gas-phase dissociative electron attachment e⁻ + CF3C≡CH → CF2CCH⁻ + F, parent molecule: 3,3,3-trifluoropropyne
functional: CCSD(T)//ωB97X-D3(BJ)
remark: not checked against measurements
0 K thermochemical threshold energy: 3.88 eV

gas-phase dissociative electron attachment e⁻ + SiMeEt → SiEt⁻ + CH3
functional: r2SCAN-D4//ωB97X-D3(BJ)
remark: not checked against measurements
0 K thermochemical threshold energy: 1.85 eV

electron-induced dipolar dissociation of gaseous SeOF2 into O⁻ and SeF2⁺
functional: CCSD(T)//ωB97X-D3(BJ)
remark: not checked against measurements
0 K thermochemical threshold energy: 13.02 eV

BF⁺ + OH⁻ channel in the electron-impact ion-pair dissociation of gas-phase BF(OH)
functional: r2SCAN-D4//ωB97X-D3(BJ)
remark: not checked against measurements
0 K thermochemical threshold energy: 13.42 eV

the gas-phase dissociative electron attachment e⁻ + ZrCpBr2 → ZrBr2⁻ + Cp
functional: PBE0-D3(BJ)//ωB97X-D3(BJ)
remark: not checked against measurements; a ground state's spin is unsure
0 K thermochemical threshold energy: 3.39 eV

gas-phase DEA reaction GeI3 + e⁻ → GeI2⁻ + I
functional: r2SCAN-D4//ωB97X-D3(BJ)
remark: not checked against measurements
0 K thermochemical threshold energy: -0.70 eV

dissociative ionization of gas-phase HfCl3(NH3) by electron impact to give HfCl2(NH3)⁺ + Cl + 2e⁻
functional: ωB97M-V//ωB97X-D3(BJ)
remark: not checked against measurements
0 K thermochemical threshold energy: 11.15 eV

the gas-phase dissociative ionization e⁻ + HfCpBr3 → HfBr3⁺ + Cp + 2 e⁻
functional: PBE0-D3(BJ)//ωB97X-D3(BJ)
remark: not checked against measurements
0 K thermochemical threshold energy: 12.03 eV

the gas-phase dissociative electron attachment e⁻ + SiPhCl2 → SiPhCl⁻ + Cl
functional: PBE0-D3(BJ)//ωB97X-D3(BJ)
remark: not checked against measurements
0 K thermochemical threshold energy: 2.09 eV

reaction WH2F3(g) + e⁻ → WHF3(g) + H⁻(g)
functional: r2SCAN-D4//ωB97X-D3(BJ)
remark: not checked against measurements
0 K thermochemical threshold energy: 1.58 eV

formation of [ZrCl3]⁻ together with rearranged [SiH3O]⁺ by electron impact on ZrCl3(OSiH3)(g)
functional: r2SCAN-D4//ωB97X-D3(BJ)
remark: not checked against measurements; a ground state's spin is unsure
0 K thermochemical threshold energy: 10.65 eV

gas-phase dissociative electron attachment e⁻ + MoCpCl(CO)2 → MoCp(CO)2 + Cl⁻
functional: r2SCAN-D4//ωB97X-D3(BJ)
remark: not checked against measurements; a ground state's spin is unsure
0 K thermochemical threshold energy: 0.42 eV

gas-phase ion-pair formation e⁻ + Si(NMe2)2(NEtMe) → Si(NMe2)(NEtMe)⁺ + NMe2⁻ + e⁻
functional: ωB97M-V//ωB97X-D3(BJ)
remark: not checked against measurements
0 K thermochemical threshold energy: 8.85 eV

gas-phase dissociative electron attachment e⁻ + GeMeCl2 → GeCl2 + CH3⁻
functional: ωB97M-V//ωB97X-D3(BJ)
remark: not checked against measurements
0 K thermochemical threshold energy: 1.16 eV

fragmentation of gaseous Zr(SH)4 into Zr(SH)3 and SH⁻ upon electron capture
functional: ωB97M-V//ωB97X-D3(BJ)
remark: not checked against measurements
0 K thermochemical threshold energy: 1.50 eV

reaction MoH(CO)5(g) + e⁻ → MoH(CO)4(g) + CO⁺(g) + 2e⁻
functional: B2GP-PLYP-D3(BJ)//ωB97X-D3(BJ)
remark: not checked against measurements
0 K thermochemical threshold energy: 15.56 eV

reaction MoF5Cl(g) + e⁻ → MoF5(g) + Cl⁻(g)
functional: PBE0-D3(BJ)//ωB97X-D3(BJ)
remark: not checked against measurements
0 K thermochemical threshold energy: -1.49 eV

gas-phase DEA pathway of Cu(NH2)2 with Cu(NH2)⁻ as the ionic fragment and NH2 as the neutral fragment
functional: r2SCAN-D4//ωB97X-D3(BJ)
remark: not checked against measurements; the double hybrid and the other functionals disagree
0 K thermochemical threshold energy: 2.27 eV

the gas-phase dissociative ionization e⁻ + MePO3H2 → CH2P(O)(OH)2 + H⁺ + 2 e⁻, parent molecule: methylphosphonic acid
functional: PBE0-D3(BJ)//ωB97X-D3(BJ)
remark: not checked against measurements
0 K thermochemical threshold energy: 17.92 eV

gas-phase DEA reaction ZrH3Cl + e⁻ → ZrH3⁻ + Cl
functional: r2SCAN-D4//ωB97X-D3(BJ)
remark: not checked against measurements; a ground state's spin is unsure
0 K thermochemical threshold energy: 4.47 eV

dissociative ionization of gas-phase TiCl2(NH3) by electron impact to give TiCl(NH3)⁺ + Cl + 2e⁻
functional: ωB97M-V//ωB97X-D3(BJ)
remark: not checked against measurements
0 K thermochemical threshold energy: 10.98 eV

dissociative ionization of gaseous GaCl2(NSi2H6) to GaCl2⁺ + NSi2H6 + 2e⁻ by electron impact
functional: PBE0-D3(BJ)//ωB97X-D3(BJ)
remark: not checked against measurements
0 K thermochemical threshold energy: 11.94 eV

the gas-phase dissociative ionization e⁻ + AlPhCl → AlPh⁺ + Cl + 2 e⁻
functional: PBE0-D3(BJ)//ωB97X-D3(BJ)
remark: not checked against measurements
0 K thermochemical threshold energy: 11.14 eV

gas-phase DEA reaction SF2Cl + e⁻ → SF2⁻ + Cl
functional: r2SCAN-D4//ωB97X-D3(BJ)
remark: not checked against measurements
0 K thermochemical threshold energy: -0.12 eV